U2Zr [P6/mmm] by optB88-vdW (remark: doubtful: it includes the strain energy of another functional's geometry) → formation energy per atom 0.1 eV/atom